Compound & Space group & Case & Functional & Remark & Formation energy [eV] \\
\hline
La$_3$CoAl$_3$Sn$_2$ & P31m & neutral vacancy on the tin sublattice, 27-site supercell, all Δμ = 0 relative to the elemental phases & SevenNet-l3i5 (machine-learned potential) & - & 1.41 \\
NiBi$_2$PtO$_6$ & R3 & neutral vacancy on the oxygen sublattice (3-fold site), 30-site supercell, all Δμ = 0 relative to the elemental phases & DFT-r2SCAN & - & 2.67 \\
AuGa$_5$Te$_8$ & P-42m & neutral gallium-on-tellurium antisite (next to 1 Au and 2 Ga), 28-site supercell, all Δμ = 0 relative to the elemental phases & DFT-PBEsol & - & 1.26 \\
V15Al & Pm-3m & neutral V vacancy (site 3 of 4), 32-atom cell, Al-rich & r2SCAN+rVV10 & - & 2.85 \\
Y$_3$AlO$_6$ & R-3 & neutral vacancy on the oxygen sublattice (next to 1 Al), 40-site supercell, all Δμ = 0 relative to the elemental phases & MACE-MPA-0+D3(BJ) (machine-learned potential) & - & 6.33 \\
TeSe$_2$ & - & neutral vacancy on the selenium sublattice in a sheet, 36-atom host supercell, Se-rich regime & r2SCAN+rVV10 & doubtful: it includes the strain energy of another functional's geometry & 0.45 \\
ordered Mg$_{0.25}$Cd$_{0.25}$Zn$_{0.5}$O & R3m & neutral vacancy on the oxygen sublattice (next to 1 Cd and 3 Mg), 32-site supercell, all Δμ = 0 relative to the elemental phases & DFT-PBEsol & - & 4.63 \\
Zr$_2$TiSn$_2$Se$_{10}$ & P3m1 & neutral vacancy on the tin sublattice (site 2 of 2), 45-site supercell, all Δμ = 0 relative to the elemental phases & r2SCAN+D3(BJ) & - & 2.99 \\